{"compound": "B2* → 2 B* on Al/Ni-terminated NiAl(110)", "method": "rev-vdW-DF2", "remark": "the saddle has no imaginary mode on a rigid slab; the surface itself rearranges", "TS bond distance of the cleaving B–B bond [angstrom]": 2.53, "Bader charge on the adsorbate in the transition state (net) [e]": -1.98, "zero-point energy correction to the forward activation energy [eV]": -0.03}
{"compound": "B2(ads) → 2 B(ads) on Rh(211)", "method": "rev-vdW-DF2", "TS bond distance of the cleaving B–B bond [angstrom]": 2.00, "modulus of the imaginary harmonic frequency of the transition structure on a rigid slab [cm-1]": 208, "Bader charge on the adsorbate in the transition state (net) [e]": 0.32, "zero-point energy correction to the forward activation energy [eV]": -0.02}
{"compound": "surface dissociation of adsorbed B2 to 2 adsorbed B atoms on the aluminum-terminated (110) facet of Al₃Ta", "method": "rev-vdW-DF2", "TS bond distance of the cleaving B–B bond [angstrom]": 2.84, "modulus of the imaginary harmonic frequency of the transition structure on a rigid slab [cm-1]": 129, "Bader charge on the adsorbate in the transition state (net) [e]": -3.69, "zero-point energy correction to the forward activation energy [eV]": -0.06}
{"compound": "BBB* → B2* + B* on Ir(111)", "method": "rev-vdW-DF2", "TS bond distance of the cleaving B–B bond [angstrom]": 2.18, "modulus of the imaginary harmonic frequency of the transition structure on a rigid slab [cm-1]": 294, "Bader charge on the adsorbate in the transition state (net) [e]": 0.79, "zero-point energy correction to the forward activation energy [eV]": -0.03}
{"compound": "dissociation of adsorbed BBB into B2* and B* on Al-terminated RuAl(100)", "method": "rev-vdW-DF2", "remark": "the saddle has no imaginary mode on a rigid slab", "TS bond distance of the cleaving B–B bond [angstrom]": 2.77, "Bader charge on the adsorbate in the transition state (net) [e]": -3.97, "zero-point energy correction to the forward activation energy [eV]": -0.03}
{"compound": "reaction B2* → 2 B* on Ni-terminated δ-Ni2Si(100) (axes b < a < c)", "method": "rev-vdW-DF2", "remark": "the saddle has no imaginary mode on a rigid slab; the surface itself rearranges", "TS bond distance of the cleaving B–B bond [angstrom]": 2.18, "Bader charge on the adsorbate in the transition state (net) [e]": -0.70, "zero-point energy correction to the forward activation energy [eV]": -0.06}